Calculations on the reaction La-O + NH3 → La-NH2 + H-O of one molecule with one La-O bond in amorphous phase of La$_{2}$Hf$_{2}$O$_{7}$ (typical site, 2.55 Å La–O bond between the attacked La (bonded to 8 O) and the leaving O (bonded to 1 Hf and 3 La, at 101°, 111° and 115° to the bond), encounter complex before reaction) with r²SCAN+rVV10 (remark: a learned potential made the glass; other bonds change too) yield a Bader charge on the attacked La atom of 2.15 e, an AIM charge on the departing oxygen atom of -1.36 e, a Bader charge of the nitrogen from the molecule of -1.45 e and a QTAIM charge of the transferred H atom of 0.44 e.
Calculations on the reaction La-O + CH3OH → La-OCH3 + H-O of one molecule with one La-O bond in amorphous phase of La$_{2}$Si$_{2}$O$_{7}$ (typical La–O bond of 2.64 Å, with 8 O around the attacked La and 1 Si plus 3 La on the leaving O, at angles of 94°, 98° and 113° to the bond, after reaction) with r²SCAN+rVV10 (remark: a learned potential made the glass; other bonds change too) yield a Bader charge on the attacked La atom of 2.23 e, an AIM charge on the departing oxygen atom of -1.50 e, a Bader charge of the oxygen from the molecule of -1.25 e and a QTAIM charge of the transferred H atom of 0.67 e.